Computed values

We ran WC on Mn5Ga3 (P63/mcm) (remark: doubtful: it includes the strain energy of another functional's geometry) and found that its heat of formation is 0.01 eV atom⁻¹. When monoclinic Au₈HfSrSb₄ (C2/m, no. 12) is calculated with PBEsol, the average DOS within approximately ±0.4 eV of the Fermi level is 0.420 states/eV per atom. We ran PBE on α-cristobalite silica (P4₁2₁2, no. 92) (remark: doubtful: it includes the strain energy of another functional's geometry) and found that its ΔE relative to P3221 is -8.33 meV atom⁻¹. When Ni (Fm-3m) is calculated with vdW-DF-cx, the net spin moment is 0.61 μB per atom. Measurements on it find a saturation moment per atom of 0.61 μB (fcc, 0 K). We ran PBE on chalcopyrite CuGaTe2 (I-42d) (-0.8% biaxial strain in the (001) plane) and found that its lattice strain Δd/d0 of the (001) planes is 0.827 %. We ran HSE06@PBE on a sheet of Ba2SnGeS4 (remark: doubtful) and found that its E_vac − E_CBM is 2.06 eV. We ran rev-vdW-DF2 on hexagonal WSSe (P6̄m2, no. 187) and found that its Voigt–Reuss–Hill shear modulus is 39.24 GPa, its modulus of elasticity (Hill average) is 95.20 GPa, its C11 is 218.3 GPa, its C12 is 46.09 GPa and its C13 is 11.27 GPa. We ran GW (G0W0 from PBE) on orthorhombic perovskite barium titanate (-1.6% biaxial strain in the (001) plane) and found that its calculated Eg (direct) is 3.966 eV. Experiment gives unstrained BaTiO3 (tetragonal, P4mm) a smallest direct gap of 3.13 eV (single crystal, 298 K, from k^2 extrapolation, optical absorption edge). When cubic tantalum (Im3̄m, no. 229) is calculated with LDA, the average DOS within approximately ±0.2 eV of the Fermi level is 1.324 states/eV per atom and the mean Fermi speed is 6.108 10⁵ m/s. We ran PBEsol on monoclinic Ga₂InN₃ (Cm, no. 8) and found that its lattice constant a is 12.18 Å, its lattice parameter b is 3.290 Å, its c lattice constant is 7.862 Å, its crystal density is 6.477 g/cm3, its average nearest-neighbor distance ⟨dNN⟩ is 1.974 Å and its conventional-cell β is 105.4 deg. We ran LDA on α-SnS (Pnma) (remark: without LO-TO splitting) and found that its maximum zone-center phonon frequency (no LO-TO splitting) is 276 cm⁻¹. When perovskite rubidium manganese fluoride (-4.5% biaxial strain in the (001) plane) is calculated with PBEsol, the net spin moment is 0.00 μB per atom. When orthorhombic Pb₃F₅I (Cmc2₁, no. 36) (+3.6% shear strain between [010] and [100]) is calculated with r2SCAN, the mh* (harmonic average over directions) is 1.419 m0, the elastic strain energy is 0.384 meV atom⁻¹ and the σ_shear is 0.242 GPa. We ran rigid-ion Morse (force field) on Sc2TiSiO7 (Cm) (-1.2% biaxial strain in the (001) plane) and found that its elastic strain energy is 2.171 meV atom⁻¹ and its average of the two in-plane principal stresses (tension taken as positive) is -2.388 GPa. When tetragonal NaTlCl₂ (P4/mmm, no. 123) is calculated with WC, the calculated Eg (direct) is 3.119 eV. We ran vdW-DF on Li6AsPO8 (P23) and found that its heat of formation is -2.18 eV atom⁻¹.